ScCu2P2 (No. 164) was studied in r²SCAN, where its energy given off on taking up solid S equals 1.48 eV per S atom and its mass that the first step takes up as S equals 20.6 %.
Within r²SCAN, LiFe3Ni12 (No. 123) (remark: the crystal is unstable) is found to have an energy given off on taking up solid S of 4.906 eV per S atom.
Within r²SCAN, MoFeP (No. 62) (remark: the crystal is unstable) is found to have an energy given off on taking up solid S of 1.36 eV per S atom.